First-principles data

According to hybrid DFT (HSE06), Ba6Mg6As5PH6 (P31m) has an energy of mixing from BaMgAsH and BaMgPH in the P3m1 structure of 0.341 meV/atom.